First-principles data

DFT (r2SCAN) predicts that GaN in P63mc (wurtzite structure, in uniaxial strain normal to (11-20), lateral lattice held) has a ΔV/V_0 at 18% tensile strain of 18.0 %, a ΔV/V_0 at 21% tensile strain of 21.0 %, a ΔV/V_0 at 24% tensile strain of 24.0 %, a ΔV/V_0 at 27% tensile strain of 27.0 % and a ΔV/V_0 at 30% tensile strain of 30.0 %.
DFT (r2SCAN) predicts that an ordered alloy with As substituting for 1 of 8 N atoms in AlN in #186 (B4 parent lattice, cell formula Al8N7As, cell symmetry P3m1, total charge 0, shear plane (10-10), shear direction [-12-10], all other stresses zero) has a change in volume when sheared to 1.4% strain of 0.0 %, a change in volume when sheared to 3.5% strain of 0.0 %, a change in volume when sheared to 7% strain of -0.1 %, a change in volume when sheared to 10.5% strain of -0.3 %, a change in volume when sheared to 14% strain of -0.7 % and a change in volume when sheared to 15.8% strain of -1.0 %.
DFT (r2SCAN) predicts that cubic W in #229 (biaxial tension, ε_xx = ε_yy, σ_zz = 0, z ⊥ (111)) (remark: past the first instability in r2SCAN) has a ΔV/V_0 at 12% biaxial strain of 18.1 %, a ΔV/V_0 at 14% biaxial strain of 21.6 %, a ΔV/V_0 at 16% biaxial strain of 25.1 %, a ΔV/V_0 at 18% biaxial strain of 28.6 %, a ΔV/V_0 at 20% biaxial strain of 32.1 % and a ΔV/V_0 at 22% biaxial strain of 35.6 %.
DFT (r2SCAN) gives cubic AlRu in #221 (under [111] uniaxial compressive stress) (remark: past the first instability in r2SCAN) a ΔV/V_0 at a compressive strain of 12% of -6.6 %, a ΔV/V_0 at a compressive strain of 14% of -7.6 %, a ΔV/V_0 at a compressive strain of 16% of -8.7 %, a ΔV/V_0 at a compressive strain of 18% of -9.6 %, a ΔV/V_0 at a compressive strain of 20% of -10.4 % and a ΔV/V_0 at a compressive strain of 22% of -11.3 %.